First-principles data

Compound & Space group & Case & Method & Result \\
\hline
YAgSe2 & P-3m1 & - & r²SCAN & average electron effective mass 0.63 m_e \\
Ti$_3$Nb$_2$ intermetallic & #139 & (001) facet, 14.5 Å slab & r²SCAN & mean nearest-neighbour distance 2.810 angstrom; distance between the top and bottom atomic planes of the slab 13.00 angstrom; minimum atomic pair distance r$_{min}$ 2.782 angstrom \\